DFT results

transition-state theory on optB88-vdW//r2SCAN+rVV10 predicts that the reaction [C2H3O2]* + Ru(EtCp)2 → EtCp* + [C2H3O2]Ru(EtCp) (Ru(EtCp)2 = bis(ethylcyclopentadienyl)ruthenium) at a full inhibitor layer of acetic acid (bound by AcOH + OH* → C2H3O2* + H2O; 3.4 per nm²), less one molecule per cell, on a-SiO2 with a surface OH coverage of 4.1 per nm² (lateral cell area 1.45 nm², under 10 Pa of gas) (remark: not checked against measurements; from a constrained structure, not a true saddle; one patch of a glass that a learned potential made; the slab has a lower form; with estimated vibrations) has a log10 of the net rate per site in s⁻¹ at 150 °C, for this reaction in the absence of competing ones of -26.8, a log10 of the net rate per site in s⁻¹ at 250 °C, for this reaction in the absence of competing ones of -21.9 and a log10 of the net rate per site in s⁻¹ at 350 °C, for this reaction in the absence of competing ones of -18.9.